Calculated properties

Pt$_{3}$B$_{2}$ (No. 167), substitutional C impurity at the B site (CB), 1 in 16 | DFT-HSE06 | substitutional energy: 3.38 eV
ordered Sn$_{0.25}$Ge$_{0.75}$Te (No. 160), substitutional Hg impurity at the Ge site (HgGe), 1 in 12 | SevenNet-0 (machine-learned potential) | substitutional energy: 0.09 eV
MgSb$_{2}$P$_{2}$O$_{10}$ (No. 1), substitutional Ge impurity at the P site (GeP) (site 1 of 2), 1 in 6 | DFT-HSE06 | substitutional energy: 3.88 eV
Y$_{3}$CuAl$_{3}$ (No. 2), substitutional Si impurity at the Al site (SiAl) (next to 2 Al), 1 in 12 | DFT-HSE06 | substitutional energy: -1.03 eV
β-PbO$_{2}$ (No. 136), substitutional H impurity at the O site (HO), 1 in 16 | MACE-MPA-0 (machine-learned potential) | substitutional energy: 1.66 eV
PtSi$_{2}$ (No. 58), substitutional Ga impurity at the Si site (GaSi), 1 in 16 | DFT-HSE06 | substitutional energy: 0.21 eV
Y5Si3 (P63/mcm), Cr substituting for Y (15-fold site), 1 in 20 | MACE-MPA-0 (machine-learned potential) | substitutional energy: 2.43 eV
Sc$_{2}$Sn$_{3}$Bi (No. 141), substitutional Zn impurity at the Sn site (ZnSn) (next to 2 Bi, 6 Sc and 4 Sn), 1 in 12 | DFT-HSE06 | substitutional energy: 0.33 eV
TaTe$_{4}$ (No. 66), substitutional Co impurity at the Ta site (CoTa), 1 in 8 | DFT-r2SCAN | substitutional energy: 1.59 eV
K4PtP2 (R-3m), Sr substituting for K (6-fold site), 1 in 16 | DFT-r2SCAN | substitutional energy: -1.32 eV
CdHg$_{2}$ZnTe$_{4}$ (No. 111), substitutional In impurity at the Zn site (InZn), 1 in 4 | DFT (LDA) (remark: doubtful: it includes the strain energy of another functional's geometry) | substitutional energy: 0.30 eV
hexagonal Laves phase Be$_{2}$W, substitutional Ta impurity at the W site (TaW), 1 in 12 | DFT-r2SCAN | substitutional energy: 0.21 eV